| Formula | Space group | Theory | Remark | Energy of mixing from InN and GaN in the F-43m structure [meV/atom] |
|---|---|---|---|---|
| InGaN2 | P-4m2 | GGA-PBE | doubtful: it includes the strain energy of another functional's geometry | 36.90 |
| In3GaN4 | P-43m | GGA-PBE | - | 31.06 |